formula; theory; remark; d(Ca–S) to the nearest neighbour at q = -1 [angstrom]; Bader charge of the Ca atom in charge state -1 [e]; d(Ca–S) to the nearest neighbour at q = -2 [angstrom]; Bader charge of the Ca atom in charge state -2 [e]
Ca substitutional at the Mo site of freestanding single-layer 2H-MoS₂; HSE; such sites, shapes and spins missed their lab check; 2.62; 1.35; 2.62; 1.34